HfFe4Ge2(100) surface (space group P42/mnm, #136), 6.9 Å thick by r2SCAN+rVV10 (remark: doubtful: it includes the strain energy of another functional's geometry) → γ_surf 2.06 J/m2